## hexagonal AuNiP2Sr2 (space group P-6m2)
r2SCAN results
density of states at the Fermi level: 0.28 per eV per atom

## InV4Se8 (space group F-43m)
r2SCAN results
⟨q_Bader⟩(In): 1.13 e
⟨q_Bader⟩(V): 1.40 e
⟨q_Bader⟩(Se): -0.84 e